At the r2SCAN level, Sr2Al7 (No. 164) shows a C11 of 103 GPa, a C12 of 27.9 GPa, a C13 of 31.5 GPa, a C33 of 126 GPa, a C44 of 36.7 GPa and a C14 of 2.3 GPa.